ωB97M-V//ωB97X-D3(BJ) gives the gas-phase dissociative ionization e⁻ + TiOF2 → TiOF + F⁺ + 2 e⁻ (remark: not checked against measurements) a 0 K thermochemical threshold energy of 23.62 eV.

scalar-relativistic r²SCAN gives the Kr–Sr pair (neutral atoms, isolated) (lowest-energy electronic state found) an E_HOMO at R = 2.2 Å of -3.06 eV, an E_HOMO at R = 2.4 Å of -3.08 eV, an E_HOMO at R = 2.6 Å of -3.11 eV, an E_HOMO at R = 2.8 Å of -3.15 eV, an E_HOMO at R = 3 Å of -3.20 eV and an E_HOMO at R = 3.25 Å of -3.28 eV.

ωB97X-D3(BJ) gives gaseous AlHI⁻ (singlet, anion of: hydridoiodoaluminium) a mode 1 harmonic frequency (3 modes sorted low to high) of 232 cm-1, a mode 2 harmonic frequency (3 modes sorted low to high) of 591 cm-1 and a mode 3 harmonic frequency (3 modes sorted low to high) of 1511 cm-1.

harmonic transition-state theory on rev-vdW-DF2 predicts that the reaction Ir(acac)* → Ir(CH3C(O)CHC(CH2)O)* + H* on Si-terminated IrSi(011) (axes b < a < c) (acac: acetylacetonate) (remark: this method missed its lab check on barriers) has a log10 k_fwd (s⁻¹) at 200 °C of 6.3, a log10 k_fwd (s⁻¹) at 300 °C of 7.2, a log10 k_fwd (s⁻¹) at 400 °C of 8.0 and a log10 k_b (s⁻¹ per site, unit coverages) at 300 °C of 7.2.

DFT (r2SCAN) predicts that a boron dopant on a silicon site (BSi) in Hf1 O4 Si1 in I41/amd (in the q = -1 charge state) has an average partial charge from Bader analysis of 4 oxygen atoms 1.5 Å away from the defect center of -1.42 e, an average partial charge from Bader analysis of 2 hafnium atoms 2.8 Å away from the defect center of 2.73 e, an average partial charge from Bader analysis of 4 oxygen atoms 3.3 Å away from the defect center of -1.48 e, an average partial charge from Bader analysis of 4 hafnium atoms 3.5 Å away from the defect center of 2.73 e, a Bader charge of one O atom 3.5 Å from the defect center of -1.48 e and a Bader charge of one Si atom 3.6 Å from the defect center of 3.19 e.

optB88-vdW//rev-vdW-DF2 predicts that the surface reaction TiI(ads) + H(ads) → Ti(ads) + HI(ads) on TiN(100), N/Ti-terminated (remark: the same calculation in rev-vdW-DF2 missed its lab check; no saddle, and the path may rise further; the top lies below the separated reactants or products) has a forward barrier on the proposed reaction coordinate, measured from the reactants adsorbed apart from each other of 2.00 eV.

ωB97X-D3(BJ) gives the gas-phase AlH(CH3)2 + NH2 abstraction product complex before separation into Al(CH3)2 and NH3 (doublet state) a S_rel (298 K, 1 bar, separated reactants as zero) of -144.6 J/(mol K), an additional inter-reactant Al–N bond distance of 2.10 angstrom, a MBO(Al–N) for the additional bond between reactants 1 and 2 of 0.45, a sum of Hirshfeld charges on the atoms of the first reactant of -0.14 e and a net unpaired spin population on the atoms from the first reactant of 0.95.

r²SCAN molecular dynamics gives the recoil ejection of SiF from the surface of p(2×2)-reconstructed Si(100) slab (initially adsorbate-free, tilted dimers) with F added at a surface density of 3.4 nm⁻² (single trajectory, recoil energy 8.549 eV, whole SiF group kicked along the outward surface normal, 3 Si–Si bonds to the surface, group's Si atom 1.52 Å below the topmost atom, 1.18 nm² cell, 0 K) a sum of the sphere-projected local magnetic moments on the SiF at 8.97 fs of 0.00 μB, a sum of the sphere-projected local magnetic moments on the SiF at 18.73 fs of 0.00 μB, a sum of the sphere-projected local magnetic moments on the SiF at 30.37 fs of 0.00 μB, a sum of the sphere-projected local magnetic moments on the SiF at 45.29 fs of 0.01 μB, a sum of the sphere-projected local magnetic moments on the SiF at 64.11 fs of 0.00 μB and a sum of the sphere-projected local magnetic moments on the SiF at 82.23 fs of 0.00 μB.

r²SCAN-D4//PBE0-D3(BJ) gives the gas-phase reaction Zr(allyl)Cl3 → ZrCl3 + allyl (remark: not checked against measurements) a reaction enthalpy for bond cleavage at 298 K of 248.4 kJ mol⁻¹.

DFT (PBEsol) gives Hf0.5Zr0.5O2 in space group Pca2₁ (No. 29) ((001) thin film under -2% epitaxial strain, equal biaxial, one Hf16Zr16O64 SQS supercell, single-domain, Cartesian 1 along the longest lattice vector of the polar cell, 3 along +P with fluorite as the zero of polarization) (remark: not checked against measurements) a piezoelectric stress constant e33 of -0.82 C m⁻², a piezoelectric stress constant e31 of -0.85 C m⁻², a piezoelectric stress constant e32 of -1.63 C m⁻², a piezoelectric stress constant e15 of -0.04 C m⁻² and a piezoelectric stress constant e24 of 0.86 C m⁻².

r²SCAN on HSE06 geometries predicts that the oxygen vacancy paired with a phosphorus dopant on a silicon site (VO–PSi) in quartz (SiO2) in P3221 (charge 0, spin 1/2, about C1 symmetry, nucleus: O with 1 P at 1.60 Å and 1 Si at 1.63 Å, 3.43 Å from the atom with the most spin) has a ¹⁷O quadrupole coupling constant of -7.40 MHz and a net unpaired spin inside the atomic Voronoi polyhedron of 0.021 electrons.

LDA on r²SCAN+rVV10 geometries gives a free-standing (001) slab of polar orthorhombic (Pca21) HfO2 with 12 cation layers (P along c, adsorption of 1 OH⁻ on the P+ surface and 1 H⁺ on the P− surface per 26 Å²) (remark: not checked against measurements; sensitive to the arrangement of H) a vacuum level difference between the polar faces (positive minus negative) of 0.54 eV.

HSE06 ΔSCF on r²SCAN geometries predicts that a vacancy of Mg next to interstitial H in MgO in Fm-3m (charge -1, atom: Mg with 6 O at 1.99 to 2.11 Å, 4.2 Å from the defect) (remark: such values missed their lab check, which had only other elements; the frozen core may make Mg's shifts 10 to 20% too large) has a Mg 2p BE shift vs. pristine crystal of -0.67 eV.

binary-encounter-Bethe (BEB) theory on Hartree-Fock orbitals with an ωB97M-V threshold gives gaseous MnI2 (name: manganese diiodide) (remark: not checked against measurements; its ionization threshold is unsure; Hartree-Fock's electronic state may differ from DFT's) a total electron-impact ionization cross section at 70 eV of 13.4 Å², a total electron-impact ionization cross section at 100 eV of 12.4 Å², a total electron-impact ionization cross section at 200 eV of 9.19 Å², a total electron-impact ionization cross section at 500 eV of 5.23 Å² and a total electron-impact ionization cross section at 1000 eV of 3.15 Å².

rev-vdW-DF2 gives the reaction Ru(C6H6)(chd)(g) → Ru(s) + chd(g) + C6H6(g) (chd: 1,3-cyclohexadiene) (remark: this method missed its lab check, putting depositions too far uphill) an electronic energy change of the reaction, ΔE of -0.85 eV, a free energy of reaction, ΔG_r, at 200 °C and a partial pressure of 1 bar for each gas of -1.65 eV, a free energy of reaction, ΔG_r, at 300 °C and a partial pressure of 1 bar for each gas of -1.80 eV and a free energy of reaction, ΔG_r, at 400 °C and a partial pressure of 1 bar for each gas of -1.96 eV.

B2GP-PLYP-D3(BJ)//ωB97X-D3(BJ) gives the gas-phase dissociation AsCl2Br → AsCl2 + Br (remark: not checked against measurements) a dissociation energy at 0 K of 2.56 eV.

HSE06 at r²SCAN's lattice predicts that a vacancy of O next to interstitial H in HfZrO4 in Pc (polar orthorhombic phase, Hf and Zr in alternate (001) planes, charge -2, at a 3-fold site of O, C1 symmetry, local vibrational mode: the highest of 2) has a harmonic frequency ω of 1573 cm-1.

r²SCAN+rVV10 predicts that the reaction B-O + H2O → B-OH + H-O of one molecule with one B-O bond in B-doped silica glass with B/Si = 4/15 (simulated as Si30B8O72) (B–O scission at a site chosen as representative, 1.36 Å bond, target B bound to 3 O, leaving-group O shared by 1 B and 1 Si with a bridging angle of 125°) (remark: this method missed its lab check on reaction energies; the glass is a bond-switching model) has a reaction energy relative to the gas-phase molecule and the pristine glass (negative = exothermic) of -0.18 eV.

hybrid DFT (HSE06) gives Mo on Al's site in alpha-Al2O3 in R-3c (in its lowest form at each charge) (remark: the supercell may bias an open shell's anisotropy; not checked against measurements) an ε(0/-1) − E_VBM at ΔV/V = -1.5% (hydrostatic) of 6.721 eV, an ε(0/-1) − E_VBM at ΔV/V = +1.5% (hydrostatic) of 6.635 eV, a (0/-1) charge transition level above the VBM at -2% biaxial strain in the (001) plane of 6.747 eV, a (0/-1) charge transition level above the VBM at +2% biaxial strain in the (001) plane of 6.331 eV, a (0/-1) charge transition level above the VBM at -1% strain under uniaxial stress along [100] of 6.670 eV and a (0/-1) charge transition level above the VBM at +1% strain under uniaxial stress along [100] of 6.618 eV.

ωB97X-D3(BJ) gives gaseous Ge(OH)(OiPr)⁺ (doublet, cation of: hydroxo(isopropoxo)germanium) a Hirshfeld atomic charge of Ge of 0.79 e, a Hirshfeld charge on the hydroxyl group of 0.01 e, a net Hirshfeld charge on the OiPr ligand of 0.20 e, a Hirshfeld spin density on Ge of 0.51, a Hirshfeld spin population on the hydroxo ligand of 0.17 and a Hirshfeld spin population of the OiPr group of 0.32.

r²SCAN+rVV10 predicts that a surface Al atom (bonded to 6 Ru and 4 Al, and to Cl and Mo of the adsorbate; 0.2 Å below the adsorbate-free surface's top heavy atom) beside intact adsorbed MoO2Cl2 on pristine RuAl(110) (coverage = 1.00/nm2) (remark: partly dissociated, with a bond stretched by over 18%; at best metastable, as a reacted form is lower) has a length of the shortest aluminum–ruthenium bond of 2.41 angstrom, a max. Al-Ru bond distance of 2.67 angstrom, a minimum bond distance r_min(Al–Al) of 2.83 angstrom, a largest bond length d(Al–Al) of 3.00 angstrom, a bond length between surface Al and adsorbate Cl of 2.46 angstrom and a bond length between surface Al and adsorbate Mo of 2.94 angstrom.

r²SCAN+rVV10 gives Gd-substituted polar orthorhombic ZrO2 with Gd on 18.8% of cation sites and 4.69% of the O sites vacant to compensate it (relaxed lattice parameters and positions (zero stress), one Zr26Gd6O61 SQS, no configurational averaging) (remark: not checked against measurements; the polar phase is strongly distorted; a more distorted form of the stress-free polar phase is lower) an a lattice parameter of 5.253 angstrom, a b-axis lattice constant of 5.145 angstrom and a unit-cell dimension along the c axis of 5.175 angstrom.

ωB97M-V/SMD//B3LYP-D4 gives the intermediate in the aqueous cleavage of the Si-N bond of Si(OSi(OH)3)(OH)2-NHSiH3 (a cluster model of nitride with silica on it) by HF with H3O⁺ (3 further explicit waters, etchant at 1 mol/L, its parts already together, associative path; at this point: adduct) a Si(central)–N(leaving) Wiberg index of 0.43, a net atomic charge of the silicon centre from intrinsic atomic orbitals of 1.91 e, an intrinsic atomic orbital (IAO) charge of the departing nitrogen of -0.94 e and a Wiberg index of the Si–F bond just formed of 0.50.

PBE0-D3(BJ) on r²SCAN+rVV10 geometries gives the reaction Si-C + H2O → Si-OH + H-C of one molecule with one Si-C bond in amorphous Si-O-C network in which 9% of the atoms are C and none are H (model stoichiometry Si42C10O64) (reaction at Si having 3 Si–O and 1 Si–C bonds, cleaving a representative 1.89 Å bond to C that is 4-fold coordinated by Si at 107°, 114° and 117° to the cleaved bond) (remark: not checked against measurements; the glass is a bond-switching model) an E(pre-reaction complex) − E(empty glass) − E(free molecule) of -0.03 eV.